{"formula": "ZrTi3Te8", "sg": "R-3m", "case": "2D sheet, 3 layers thick", "xc": "HSE06+D3(BJ)", "E_vac − EF [eV]": 4.9}
{"formula": "ScPtCu", "sg": "I4mm", "case": "(110) surface, 9.5 Å film", "xc": "WC", "E_vac − EF [eV]": 3.5}